Calculated properties

optB88-vdW//r2SCAN+rVV10 run on bare Ru(0001), reaction [C2H5O]* + Ru(chd)(CO)3 → [C2H5O]Ru(chd)(CO)2* + CO (Ru(chd)(CO)3 = tricarbonyl(1,3-cyclohexadiene)ruthenium) at a full inhibitor layer of ethanol (bound by EtOH → C2H5O* + ½ H2; 5.7 per nm²), 1.57 nm² cell (remark: not checked against measurements; a spectator ligand has slipped on or left its metal) finished: reaction energy (from the separated reactants to the adsorbed products) = -0.20 eV, reaction energy (from the separated reactants to the separated products) = 1.22 eV